Q: What does r2SCAN give for interstitial Ca in Al2Ca (Fd-3m) (having pushed one Al off its site)?
A: The relaxation volume (192-site supercell) is 52.2 Å³ and the distance from the defect atom to the nearest Al atom is 2.99 Å.

Task: estimate the rev-vdW-DF2 result for the dissociation step *CH$_3$C → *CH$_3$ + *C on the (100) facet of TiN terminated by both N and Ti (remark: this method missed its lab check).
Answer: activation barrier from the adsorbed reactant 1.63 eV

Task: estimate the ωB97X-D3(BJ) result for gaseous SiH2FI⁺ (doublet, cation of: fluoroiodosilane).
Answer: zero-point energy 0.555 eV, lowest harmonic wavenumber 164 cm-1 and highest harmonic wavenumber 2359 cm-1

Q: What does HSE06 ΔSCF on r2SCAN+rVV10 geometries give for an N atom (bonded to 2 C and Sn; N-C 1.45 Å, N-Sn 2.04 Å) of intact adsorbed Sn(NMe2)4 on bare Si(100), with buckled dimers (p(2×2)) (coverage 0.85 per nm²) (remark: its lab check passed, but had no case like this; at best metastable, as a reacted form is lower)?
A: The core-level N 1s binding energy (from the vacuum level of the adsorbate-free surface, calibrated to one measured line) is 403.21 eV.

Task: estimate the B3LYP-D4/C-PCM result for the third transition state in the aqueous cleavage of the Si-O bond of Si(OSiH3)(OH)F-OSiH3 (a cluster model of SiO2) by water (3 further explicit waters, in pure water, associative path; at this point: Si-O breaks).
Answer: Si-O distance (bond to the leaving group) 2.278 Å and magnitude of the imaginary frequency 140 cm-1

Task: estimate the HSE06 result for a gallium vacancy defect complexed with hydrogen at an interstitial site in wurtzite GaN (charge -1, spin 1/2, about C1 symmetry, nucleus: Ga with 4 N at 1.93 to 1.95 Å, 1.93 Å from the atom with the most spin).
Answer: quadrupole coupling eQVzz/h of ⁶⁹Ga 11.7 MHz, field-gradient asymmetry η 0.22, net spin on the atom (in its Voronoi cell) -0.004 electrons, net s spin on the atom (in its PAW sphere) -0.006 electrons, net p spin on the atom (in its PAW sphere) -0.011 electrons and net d spin on the atom (in its PAW sphere) 0.009 electrons

Task: estimate the harmonic transition-state theory on rev-vdW-DF2 result for the reaction Al(Me-amd)(CH3)2* → Al(CH3)2* + Me-amd* on Cu(111) (Me-amd: N,N'-dimethylacetamidinate) (remark: this method missed its lab check on barriers).
Answer: log10 of the forward rate constant in s⁻¹ (200 °C) 8.8, log10 of the forward rate constant in s⁻¹ (300 °C) 9.7, log10 of the forward rate constant in s⁻¹ (400 °C) 10.4, log10 of the backward rate constant in s⁻¹ (300 °C, per site at unit coverages) 11.8 and log10 of the reaction probability per collision from the gas (300 °C) -2.9

Q: What does B2GP-PLYP-D3(BJ)//ωB97X-D3(BJ) give for the gas-phase dissociation nacnac → CH3NC(CH3)CHCCH3 + NMe (parent molecule: the neutral radical of the N,N'-dimethyl-2,4-pentanediiminato ligand) (remark: not checked against measurements; spin-contaminated)?
A: The bond dissociation energy at 0 K is 3.99 eV.

Task: estimate the r2SCAN-D4//ωB97X-D3(BJ) result for the gas-phase ion-pair formation e⁻ + Zr(iPr)(OMe)3 → Zr(iPr)(OMe)2⁺ (rearranged) + OCH3⁻ + e⁻ (remark: not checked against measurements).
Answer: thermochemical threshold energy at 0 K 8.84 eV

Task: estimate the PBEsol ΔSCF on r2SCAN+rVV10 geometries result for Ge(100)-(2×1), with one OH and one H on each dimer, and every OH on the same side of the row (remark: a 3p hole stands in for the 3d one).
Answer: core-level Ge 3d5/2 binding energy (interior line, about 6 Å deep, from the vacuum level, calibrated to one measured line) 33.87 eV

Task: estimate the B2GP-PLYP-D3(BJ)//ωB97X-D3(BJ) result for gaseous PMe2(iPr) (name: isopropyldimethylphosphine).
Answer: vertical ionization energy 8.28 eV

Q: What does r2SCAN give for a Zn atom (bonded to 3 O and 1 H; to 4 O without the defect; 1.76 Å from the defect) at an O vacancy holding one H (charge -1; as H on metal; the missing O was bonded to 1 Ga and 3 Zn; nearest metals Zn at 1.5 Å, Zn at 1.6 Å, Zn at 1.8 Å, Zn at 2.0 Å and Zn at 3.3 Å) in a-Ga-Zn-O (cation ratio Ga:Zn = 1:2) (remark: not checked against measurements; a learned potential made the glass; metals trap two of the electrons, and in HSE06 such forms are almost never as stable as charge +1; without the cell's charged background, about 0.2 eV higher per unit of positive charge; with the core hole its sign may differ)?
A: The initial-state Zn 1s binding-energy shift (relative to its element's mean in the defect-free film) is 0.44 eV and the initial-state Zn 1s binding-energy shift (relative to the same atom without the defect) is 0.21 eV.

Q: What does r2SCAN give for an O atom (bonded to 2 In and 1 Ga; 2.43 Å from the defect) at an O vacancy holding two H (charge 0; as two H on metals; the missing O was bonded to 3 In and 1 Ga; nearest metals Ga at 1.9 Å, In at 2.3 Å, In at 2.3 Å, In at 2.4 Å and In at 3.5 Å) in amorphous multicomponent oxide with In, Ga and Zn cations in a mole ratio of 5:1:3 (remark: not checked against measurements; a learned potential made the glass; with the core hole its sign may differ)?
A: The initial-state O 1s binding-energy shift (relative to its element's mean in the defect-free film) is -0.33 eV and the initial-state O 1s binding-energy shift (relative to the same atom without the defect) is -0.28 eV.

Q: What does scalar-relativistic LDA give for the isolated neutral Co–Ag diatomic system (lowest state found, head-on (180° c.m. scattering), c.m. energies) (remark: not checked against measurements)?
A: The distance of closest approach (at 1 eV) is 1.784 Å, the distance of closest approach (at 3 eV) is 1.696 Å, the distance of closest approach (at 10 eV) is 1.523 Å, the distance of closest approach (at 30 eV) is 1.311 Å, the distance of closest approach (at 100 eV) is 1.054 Å and the distance of closest approach (at 300 eV) is 0.821 Å.

Task: estimate the optB88-vdW//rev-vdW-DF2 result for the reaction hfac* + O* → CF3C(O)CC(CF3)O* + OH* on Rh(211) (hfac: hexafluoroacetylacetonate) (remark: not checked against measurements).
Answer: reaction energy (each species adsorbed separately) 0.28 eV

Q: What does r2SCAN give for a Ga atom (bonded to 5 O; 3.81 Å from the defect) at interstitial H (charge +1; as a hydroxyl; nearest metals Ga at 2.5 Å, Ga at 2.5 Å, Zn at 2.5 Å, Zn at 2.5 Å and Ga at 2.6 Å) in a-Ga-Zn-O (cation ratio Ga:Zn = 5:1) (remark: not checked against measurements; a learned potential made the glass; includes a lasting rearrangement of the glass; without the cell's charged background, about 0.2 eV higher per unit of positive charge; with the core hole its sign may differ)?
A: The initial-state Ga 1s binding-energy shift (relative to its element's mean in the defect-free film) is 0.04 eV and the initial-state Ga 1s binding-energy shift (relative to the same atom without the defect) is -0.05 eV.